Simulation summary

With DFT (r2SCAN), we obtain for an O atom (bonded to 3 In; 3.98 Å from the defect) at an O vacancy (charge 0; the missing O was bonded to 3 In and 1 Ga; nearest metals Ga at 1.8 Å, In at 2.0 Å, In at 2.4 Å, In at 2.5 Å and Ga at 3.5 Å) in amorphous In-Ga-Zn oxide (In:Ga:Zn = 2:1:2) (remark: such values missed their lab check; a learned potential made the glass) a quadrupole coupling C_Q of ¹⁷O of 6.11 MHz and a field-gradient asymmetry η of 0.19.

Calculations on an O atom (bonded to 2 In, 1 Ga and 1 Zn; 3.72 Å from the defect) at interstitial H (charge -1; as H on metal; nearest metals Ga at 1.6 Å, Ga at 2.0 Å, Ga at 2.8 Å, Zn at 3.3 Å and In at 3.4 Å) in InGaZnO₄ (amorphous, low density, 4.75 g/cm³) with DFT (r2SCAN) (remark: such values missed their lab check; a learned potential made the glass; usually not the lowest form at this charge) yield a quadrupole coupling C_Q of ¹⁷O of -1.24 MHz and a field-gradient asymmetry η of 0.82.

With DFT (r2SCAN), we obtain for an O atom (bonded to 3 In and 1 Ga; to 2 In and 1 Ga without the defect; 3.18 Å from the defect) at interstitial H (charge -1; as H on metal; nearest metals Ga at 1.6 Å, In at 2.7 Å, Zn at 2.8 Å, In at 3.1 Å and Ga at 3.5 Å) in amorphous InGaZnO_x (In/Ga/Zn molar ratio 2/2/1) (remark: such values missed their lab check; a learned potential made the glass; usually not the lowest form at this charge; includes a lasting rearrangement of the glass) a quadrupole coupling C_Q of ¹⁷O of 3.66 MHz and a field-gradient asymmetry η of 0.57.

Calculations on an O atom (bonded to 3 In and 1 Ga at 1.91 to 2.47 Å) in amorphous InGaZnO_x (In/Ga/Zn molar ratio 10/1/1) (defect-free, quenched sample 2) with LAK on r²SCAN geometries (remark: such values missed their lab check; a learned potential made the glass) yield a quadrupole coupling C_Q of ¹⁷O of 2.23 MHz.

With HSE06 on r²SCAN geometries, we obtain for an O atom (bonded to 2 In, 1 Ga and 1 Zn; 3.50 Å from the defect) at interstitial H (charge -1; as a hydroxyl; nearest metals Zn at 2.3 Å, Ga at 2.4 Å, Zn at 2.7 Å, In at 2.8 Å and Ga at 2.8 Å) in amorphous InGaZnO_x (In/Ga/Zn molar ratio 3/1/2) (remark: such values missed their lab check; a learned potential made the glass; it may ionize in a larger cell; metals trap two of the electrons, and in HSE06 such forms are almost never as stable as charge +1; includes a lasting rearrangement of the glass) a quadrupole coupling C_Q of ¹⁷O of -2.01 MHz.

Calculations on an O atom (bonded to 1 In and 3 Zn; 3.28 Å from the defect) at interstitial H (charge +1; as a hydroxyl; nearest metals Zn at 2.4 Å, Zn at 2.4 Å, Zn at 2.5 Å, Zn at 2.9 Å and Zn at 2.9 Å) in amorphous ternary oxide containing indium and zinc in a mole ratio of 1 to 3 with DFT (r2SCAN) (remark: such values missed their lab check; a learned potential made the glass; the sign means little, as η is near 1) yield a quadrupole coupling C_Q of ¹⁷O of -3.06 MHz and a field-gradient asymmetry η of 0.93.

Calculations on an O atom (bonded to 1 In, 1 Ga and 2 Zn; 3.04 Å from the defect) at an O vacancy holding one H (charge -1; as H on metal; the missing O was bonded to 1 In, 2 Ga and 1 Zn; nearest metals Ga at 1.3 Å, In at 1.7 Å, Zn at 2.7 Å, Ga at 3.1 Å and Zn at 3.3 Å) in amorphous InGaZnO_x (In/Ga/Zn molar ratio 2/1/3) with HSE06 on r²SCAN geometries (remark: such values missed their lab check; a learned potential made the glass; metals trap two of the electrons, and in HSE06 such forms are almost never as stable as charge +1; the sign means little, as η is near 1) yield a quadrupole coupling C_Q of ¹⁷O of -3.03 MHz.

With HSE06 on r²SCAN geometries, we obtain for an O atom (bonded to 4 In; 3.00 Å from the defect) at interstitial H (charge -1; as a hydroxyl; nearest metals In at 2.4 Å, In at 2.5 Å, In at 2.9 Å, Ga at 2.9 Å and Ga at 3.3 Å) in amorphous InGaZnO_x (In/Ga/Zn molar ratio 3/1/1) (remark: such values missed their lab check; a learned potential made the glass; metals trap two of the electrons, and in HSE06 such forms are almost never as stable as charge +1) a quadrupole coupling C_Q of ¹⁷O of 4.35 MHz.

Calculations on an O atom (bonded to 3 In; 3.53 Å from the defect) at an O vacancy holding two H (charge 0; as two H on metals; the missing O was bonded to 3 In and 1 Zn; nearest metals In at 2.0 Å, In at 2.2 Å, In at 2.3 Å, Zn at 3.1 Å and Ga at 3.6 Å) in amorphous InGaZnO_x (In/Ga/Zn molar ratio 2/1/1) with HSE06 on r²SCAN geometries (remark: such values missed their lab check; a learned potential made the glass) yield a quadrupole coupling C_Q of ¹⁷O of 3.55 MHz.

With r²SCAN with semicore states, we obtain for an O atom (bonded to 3 In and 1 Ga at 1.97 to 2.30 Å) in amorphous ternary oxide containing indium and gallium in a mole ratio of 3 to 1 (defect-free, quenched sample 2) (remark: such values missed their lab check; a learned potential made the glass) a quadrupole coupling C_Q of ¹⁷O of 2.32 MHz.

With HSE06 on r²SCAN geometries, we obtain for an O atom (bonded to 4 Ga; to 3 Ga without the defect; 2.70 Å from the defect) at an O vacancy (charge 0; the missing O was bonded to 3 Ga; nearest metals Ga at 1.2 Å, Ga at 1.9 Å, Ga at 2.5 Å, Ga at 3.3 Å and Ga at 3.4 Å) in Ga₂O₃ (amorphous) (remark: such values missed their lab check; a learned potential made the glass; includes a lasting rearrangement of the glass) a quadrupole coupling C_Q of ¹⁷O of -3.07 MHz.

Calculations on an O atom (bonded to 1 In, 1 Ga and 2 Zn at 1.88 to 2.33 Å) in amorphous InGaZnO_x (In/Ga/Zn molar ratio 1/1/2) (defect-free, quenched sample 4) with r²SCAN with semicore states (remark: such values missed their lab check; a learned potential made the glass) yield a quadrupole coupling C_Q of ¹⁷O of -2.94 MHz.

With HSE06 on r²SCAN geometries, we obtain for an O atom (of a hydroxyl; neighbours In at 2.12 Å (which has 5 O), In at 2.16 Å (5 O), Zn at 2.46 Å (5 O); H at 1.040 Å; 1.04 Å from the defect) at interstitial H (charge +1; as a hydroxyl; nearest metals Zn at 2.4 Å, In at 2.5 Å, Zn at 2.6 Å, In at 2.7 Å and Zn at 2.7 Å) in amorphous ternary oxide containing indium and zinc in a mole ratio of 1 to 1 (remark: such values missed their lab check; a learned potential made the glass; includes a lasting rearrangement of the glass) a quadrupole coupling C_Q of ¹⁷O of 3.57 MHz and a field-gradient asymmetry η of 0.34.

Calculations on an O atom (bonded to 4 In; 3.58 Å from the defect) at an O vacancy holding one H (charge +1; as H on metal; the missing O was bonded to 1 In, 1 Ga and 1 Zn; nearest metals Ga at 2.0 Å, Zn at 2.0 Å, In at 2.2 Å, In at 3.2 Å and In at 3.3 Å) in amorphous InGaZnO_x (In/Ga/Zn molar ratio 4/2/3) with DFT (r2SCAN) (remark: such values missed their lab check; a learned potential made the glass; includes a lasting rearrangement of the glass) yield a quadrupole coupling C_Q of ¹⁷O of 1.87 MHz and a field-gradient asymmetry η of 0.22.

Calculations on an O atom (bonded to 1 Ga and 2 Zn; 3.11 Å from the defect) at an O vacancy holding one H (charge -1; as H on metal; the missing O was bonded to 2 Ga and 2 Zn; nearest metals Ga at 1.3 Å, Zn at 1.8 Å, Zn at 2.1 Å, Zn at 3.2 Å and Zn at 3.4 Å) in amorphous ternary oxide containing gallium and zinc in a mole ratio of 1 to 1 with DFT (r2SCAN) (remark: such values missed their lab check; a learned potential made the glass; metals trap two of the electrons, and in HSE06 such forms are almost never as stable as charge +1) yield a quadrupole coupling C_Q of ¹⁷O of 4.64 MHz and a field-gradient asymmetry η of 0.84.

With HSE06 on r²SCAN geometries, we obtain for an O atom (bonded to 1 Ga and 3 Zn; 3.12 Å from the defect) at an O vacancy (charge 0; the missing O was bonded to 4 Zn; nearest metals Zn at 1.7 Å, Zn at 1.8 Å, Zn at 2.0 Å, Zn at 2.1 Å and Zn at 2.8 Å) in amorphous In-Ga-Zn oxide (In:Ga:Zn = 1:1:4) (remark: such values missed their lab check; a learned potential made the glass) a quadrupole coupling C_Q of ¹⁷O of 2.21 MHz.

With HSE06 on r²SCAN geometries, we obtain for an O atom (bonded to 3 In and 1 Zn; 3.46 Å from the defect) at an O vacancy holding two H (charge +2; as one H on metal and a hydroxyl; the missing O was bonded to 4 In and 1 Zn; nearest metals Zn at 2.0 Å, In at 2.3 Å, In at 2.6 Å, In at 2.7 Å and In at 2.8 Å) in amorphous ternary oxide containing indium and zinc in a mole ratio of 5 to 1 (remark: such values missed their lab check; a learned potential made the glass) a quadrupole coupling C_Q of ¹⁷O of -3.41 MHz.

Calculations on an O atom (bonded to 3 In and 1 Zn; 2.64 Å from the defect) at an O vacancy holding one H (charge +1; as H on metal; the missing O was bonded to 3 In and 1 Zn; nearest metals Zn at 1.9 Å, In at 2.1 Å, In at 2.2 Å, In at 2.4 Å and In at 3.6 Å) in amorphous In-Ga-Zn oxide (In:Ga:Zn = 4:1:1) with HSE06 on r²SCAN geometries (remark: such values missed their lab check; a learned potential made the glass) yield a quadrupole coupling C_Q of ¹⁷O of 5.38 MHz.

With HSE06 on r²SCAN geometries, we obtain for an O atom (bonded to 2 In and 2 Zn; 3.21 Å from the defect) at an O vacancy holding two H (charge 0; as two H on metals; the missing O was bonded to 3 In and 1 Zn; nearest metals In at 1.9 Å, In at 2.5 Å, In at 2.5 Å, Zn at 2.6 Å and In at 3.6 Å) in amorphous InGaZnO_x (In/Ga/Zn molar ratio 5/1/3) (remark: such values missed their lab check; a learned potential made the glass) a quadrupole coupling C_Q of ¹⁷O of 1.86 MHz.

Calculations on an O atom (bonded to 1 In and 2 Ga at 1.86 to 2.15 Å) in amorphous InGaZnO_x (In/Ga/Zn molar ratio 1/2/1) (defect-free, quenched sample 4) with HSE06 on r²SCAN geometries (remark: such values missed their lab check; a learned potential made the glass) yield a quadrupole coupling C_Q of ¹⁷O of 5.14 MHz.

Calculations on an O atom (bonded to 2 In, 1 Ga and 1 Zn at 2.02 to 2.18 Å) in amorphous InGaZnO_x (In/Ga/Zn molar ratio 3/2/1) (defect-free, quenched sample 2) with r²SCAN with semicore states (remark: such values missed their lab check; a learned potential made the glass) yield a quadrupole coupling C_Q of ¹⁷O of -2.96 MHz.

Calculations on an O atom (bonded to 1 Ga and 2 Zn at 1.79 to 1.94 Å) (the higher in coupling of 2 such) in amorphous InGaZnO_x (In/Ga/Zn molar ratio 1/3/2) (defect-free, quenched sample 2) with DFT (r2SCAN) (remark: such values missed their lab check; a learned potential made the glass) yield a quadrupole coupling C_Q of ¹⁷O of 4.51 MHz and a field-gradient asymmetry η of 0.72.

With LAK on r²SCAN geometries, we obtain for an O atom (bonded to 3 Ga; 2.98 Å from the defect) at an O vacancy holding one H (charge -1; as H on metal; the missing O was bonded to 3 Ga; nearest metals Ga at 1.6 Å, Ga at 1.8 Å, Ga at 2.1 Å, Ga at 3.4 Å and Ga at 3.4 Å) in amorphous ternary oxide containing gallium and zinc in a mole ratio of 5 to 1 (remark: such values missed their lab check; a learned potential made the glass; metals trap two of the electrons, and in HSE06 such forms are almost never as stable as charge +1) a quadrupole coupling C_Q of ¹⁷O of 5.84 MHz.

Calculations on an O atom (bonded to 1 In and 2 Ga at 1.85 to 2.16 Å) in amorphous ternary oxide containing indium and gallium in a mole ratio of 1 to 2 (defect-free, quenched sample 1) with DFT (r2SCAN) (remark: such values missed their lab check; a learned potential made the glass) yield a quadrupole coupling C_Q of ¹⁷O of 5.97 MHz and a field-gradient asymmetry η of 0.23.

With DFT (r2SCAN), we obtain for an O atom (bonded to 2 In and 1 Ga; 3.44 Å from the defect) at interstitial H (charge -1; as H on metal; nearest metals In at 1.8 Å, Ga at 2.3 Å, Ga at 2.9 Å, In at 3.0 Å and Ga at 3.2 Å) in amorphous ternary oxide containing indium and gallium in a mole ratio of 1 to 1 (remark: such values missed their lab check; a learned potential made the glass; usually not the lowest form at this charge) a quadrupole coupling C_Q of ¹⁷O of 6.58 MHz and a field-gradient asymmetry η of 0.26.